Computed values

Q: What does CHGNet 0.3.0 (machine-learned potential) give for tetragonal BaSrHfTiO6 [P4/nmm] (-1.5% biaxial strain in the (001) plane)?
A: The average volume per atom is 13.4 A^3/atom.

Q: What does DFT (PBEsol) give for orthorhombic CsCuCl2 [Cmcm] (remark: without LO-TO splitting)?
A: The highest optical phonon frequency at Γ is 268 cm⁻¹.

Q: What does MACE-MPA-0 (machine-learned potential) give for orthorhombic K2Ag8Te3Se3 [Pmm2]?
A: The E_f is -0.33 eV per atom.

Task: estimate the DFT (PBEsol) result for orthorhombic Ni3Cu3Sn2 [Pmm2] (remark: doubtful: it includes the strain energy of another functional's geometry).
Answer: E_f -0.11 eV per atom